Calculated properties

Within PBEsol (partly with r²SCAN force constants) + T-matrix and Boltzmann transport, Al-site Li in zinc-blende AlAs (charge -2, no free-carrier scattering) (remark: the same calculation in r2SCAN missed its lab check on dopants that give free carriers; the defect's scattering is probably a little low; the change in the bonds probably reaches beyond the atoms calculated) is found to have a lattice thermal conductivity (LTC) with 1 × 10^17 defects/cm^3 at room temperature of 70.4 W/m-K, a kL (300 K, defect conc. 1e18 cm⁻³) of 69.0 W/m-K, a lattice thermal conductivity at room temperature for a defect concentration of 1 × 10¹⁹ cm⁻³ of 58.9 W/m-K, a κph (T = 300 K, N_def = 1 × 10²⁰ cm⁻³) of 31.2 W/m-K and a κL at room temperature with 1 × 10²¹ defects/cm³ of 11.5 W/m-K.
B-site Y in cubic BP (neutral, Y relaxed off the site) was studied in PBEsol (partly with r²SCAN force constants) + T-matrix and Boltzmann transport (remark: the same calculation in r2SCAN missed its lab check; may not be converged in the phonon mesh; rough, as it's largely extrapolated to long waves; from a small supercell, whose images affect the defect strongly), where its κL at room temperature with 1 × 10²¹ defects/cm³ equals 30.7 W/m-K.
Al-site Mn in α-Al2O3 (charge -1, 5 unpaired electrons, no free-carrier scattering, averaged over directions) was studied in r²SCAN + T-matrix and Boltzmann transport (remark: this method missed its lab check on dopants that give free carriers; the defect's scattering is probably a little low; leaves out scattering by the defect's spin or reorientation), where its lattice thermal conductivity (LTC) with 1 × 10^17 defects/cm^3 at room temperature equals 39.5 W/m-K, its kL (300 K, defect conc. 1e18 cm⁻³) equals 39.4 W/m-K, its lattice thermal conductivity at room temperature for a defect concentration of 1 × 10¹⁹ cm⁻³ equals 38.3 W/m-K, its κph (T = 300 K, N_def = 1 × 10²⁰ cm⁻³) equals 32.2 W/m-K and its κL at room temperature with 1 × 10²¹ defects/cm³ equals 19.1 W/m-K.
Within r²SCAN + T-matrix and Boltzmann transport, N-site H in β-Si3N4 (P6_3/m, hexagonal) (2c (on the threefold axis) N site, charge +2, no free-carrier scattering, averaged over directions) (remark: this method missed its lab check on dopants that give free carriers; the defect's scattering is probably a little low; this method makes the pure crystal's conductivity far too high; rough, as a distortion around the defect is nearly unstable) is found to have a lattice thermal conductivity (LTC) with 1 × 10^17 defects/cm^3 at room temperature of 204 W/m-K, a kL (300 K, defect conc. 1e18 cm⁻³) of 201 W/m-K, a lattice thermal conductivity at room temperature for a defect concentration of 1 × 10¹⁹ cm⁻³ of 175 W/m-K, a κph (T = 300 K, N_def = 1 × 10²⁰ cm⁻³) of 100 W/m-K and a κL at room temperature with 1 × 10²¹ defects/cm³ of 40.7 W/m-K.
Within r²SCAN + T-matrix and Boltzmann transport, Bi on Al's site in wurtzite AlN (P63mc) (neutral, 1e20 defects/cm³, averaged over directions) (remark: this method missed its lab check) is found to have a phonon thermal conductivity at room temperature with the defect's mass mismatch but unchanged force constants of 118 W/m-K and a lattice thermal conductivity at room temperature with defect scattering from force-constant changes only of 140 W/m-K.
Si-site Cr in 3C-SiC (charge +2, no free-carrier scattering, 1e20 defects/cm³) was studied in r²SCAN + T-matrix and Boltzmann transport (remark: this method missed its lab check on dopants that give free carriers; the defect's scattering is probably a little low; may not be converged in the phonon mesh), where its 300 K lattice thermal conductivity with phonon MFPs boundary-limited to 20 nm equals 29.7 W/m-K, its 300 K lattice thermal conductivity with phonon MFPs boundary-limited to 100 nm equals 66.6 W/m-K and its 300 K lattice thermal conductivity with phonon MFPs boundary-limited to 1000 nm equals 130 W/m-K.
Interstitial Ni in AlSb (F-43m) (neutral, 1e20 defects/cm³) was studied in PBEsol (partly with r²SCAN force constants) + T-matrix and Boltzmann transport (remark: the same calculation in r2SCAN missed its lab check), where its 300 K lattice thermal conductivity with phonon MFPs boundary-limited to 20 nm equals 3.62 W/m-K, its 300 K lattice thermal conductivity with phonon MFPs boundary-limited to 100 nm equals 7.10 W/m-K and its 300 K lattice thermal conductivity with phonon MFPs boundary-limited to 1000 nm equals 13.6 W/m-K.
Within PBEsol (partly with r²SCAN force constants) + T-matrix and Boltzmann transport, Ga-site Ta in hexagonal GaN (charge +2, no free-carrier scattering, 1e20 defects/cm³) (remark: the same calculation in r2SCAN missed its lab check on dopants that give free carriers; the defect's scattering is probably a little low; from a small supercell, whose images affect the defect strongly) is found to have a lattice thermal conductivity perpendicular to the c axis at room temperature of 97.5 W/m-K and a c-axis lattice thermal conductivity κL at room temperature of 91.0 W/m-K.
Ir at a substitutional site in c-Si (charge +1, no free-carrier scattering) was studied in HSE06 (partly with r²SCAN force constants) + T-matrix and Boltzmann transport (remark: the same calculation in r2SCAN missed its lab check on dopants that give free carriers; rough, as it's largely extrapolated to long waves; from a small supercell, whose images affect the defect strongly), where its κL at room temperature with 1 × 10²¹ defects/cm³ equals 17.1 W/m-K.
Within HSE06 (partly with r²SCAN force constants) + T-matrix and Boltzmann transport, B-site Ru in c-BN (charge +1, no free-carrier scattering, 1e20 defects/cm³) (remark: the same calculation in r2SCAN missed its lab check on dopants that give free carriers; the defect's scattering is probably a little low; from a small supercell, whose images affect the defect strongly) is found to have a lattice thermal conductivity at room temperature with defect scattering from force-constant changes only of 477 W/m-K.
Within HSE06 (partly with r²SCAN force constants) + T-matrix and Boltzmann transport, Ga-site Sn in zinc-blende GaAs (F-43m, cubic) (charge +1, no free-carrier scattering, 1e20 defects/cm³) (remark: the same calculation in r2SCAN missed its lab check on dopants that give free carriers; the defect's scattering is probably a little low) is found to have a 300 K lattice thermal conductivity with phonon MFPs boundary-limited to 20 nm of 6.65 W/m-K, a 300 K lattice thermal conductivity with phonon MFPs boundary-limited to 100 nm of 14.4 W/m-K and a 300 K lattice thermal conductivity with phonon MFPs boundary-limited to 1000 nm of 26.6 W/m-K.
Within HSE06 (partly with r²SCAN force constants) + T-matrix and Boltzmann transport, Br at a substitutional site in cubic C (Fd-3m, cubic) (charge +1, no free-carrier scattering) (remark: the same calculation in r2SCAN missed its lab check on dopants that give free carriers; from a small supercell, whose images affect the defect strongly; the force constants are rough) is found to have a lattice thermal conductivity (LTC) with 1 × 10^17 defects/cm^3 at room temperature of 2570 W/m-K, a kL (300 K, defect conc. 1e18 cm⁻³) of 2300 W/m-K, a lattice thermal conductivity at room temperature for a defect concentration of 1 × 10¹⁹ cm⁻³ of 1400 W/m-K and a κph (T = 300 K, N_def = 1 × 10²⁰ cm⁻³) of 446 W/m-K.
Hf-site P in monoclinic HfO2 (P2_1/c, monoclinic) (charge -1, P relaxed off the site, no free-carrier scattering, averaged over directions) was studied in r²SCAN + T-matrix and Boltzmann transport (remark: this method missed its lab check on dopants that give free carriers; the defect's scattering is probably a little low; the host's anharmonic force constants fit less well than usual), where its lattice thermal conductivity (LTC) with 1 × 10^17 defects/cm^3 at room temperature equals 13.0 W/m-K, its kL (300 K, defect conc. 1e18 cm⁻³) equals 13.0 W/m-K, its lattice thermal conductivity at room temperature for a defect concentration of 1 × 10¹⁹ cm⁻³ equals 12.8 W/m-K, its κph (T = 300 K, N_def = 1 × 10²⁰ cm⁻³) equals 10.9 W/m-K and its κL at room temperature with 1 × 10²¹ defects/cm³ equals 6.08 W/m-K.
In-site Sb in rhombohedral ZnInGaO4 (R3m, rhombohedral) (ordered model, charge +2, no free-carrier scattering, 1e20 defects/cm³, averaged over directions) was studied in PBEsol (partly with r²SCAN force constants) + T-matrix and Boltzmann transport (remark: the same calculation in r2SCAN missed its lab check on dopants that give free carriers; the defect's scattering is probably a little low; the real, disordered material conducts heat much less well), where its 300 K lattice thermal conductivity with phonon MFPs boundary-limited to 20 nm equals 5.03 W/m-K, its 300 K lattice thermal conductivity with phonon MFPs boundary-limited to 100 nm equals 8.79 W/m-K and its 300 K lattice thermal conductivity with phonon MFPs boundary-limited to 1000 nm equals 14.9 W/m-K.
Within HSE06 (partly with r²SCAN force constants) + T-matrix and Boltzmann transport, In-site Sn in c-In2O3 (S6-symmetric In site, charge +1, no free-carrier scattering, 1e20 defects/cm³) (remark: the same calculation in r2SCAN missed its lab check on dopants that give free carriers) is found to have a phonon thermal conductivity at room temperature with the defect's mass mismatch but unchanged force constants of 12.8 W/m-K.
Within HSE06 (partly with r²SCAN force constants) + T-matrix and Boltzmann transport, Zr-site Zn in monoclinic ZrO2 (P2_1/c, monoclinic) (charge -2, no free-carrier scattering, 1e20 defects/cm³, averaged over directions) (remark: the same calculation in r2SCAN missed its lab check on dopants that give free carriers; the host's anharmonic force constants fit less well than usual) is found to have a phonon thermal conductivity at room temperature with the defect's mass mismatch but unchanged force constants of 11.0 W/m-K.